First-principles data

HISS predicts that Pt replacing Li (PtLi) in orthorhombic Cs₂LiPO₄ (Cmc2₁, #36) (site fraction 1/4) has a theoretical HOMO-LUMO energy gap ΔE_HL of 3.284 eV, a total spin moment per cell of 1 μ_B and a maximum atom-resolved spin moment of 0.649 μ_B.

LDA gives trigonal ordered Ge₀.₇₅Si₀.₂₅ (P3, #143) a theoretical HOMO-LUMO energy gap ΔE_HL of 0.044 eV.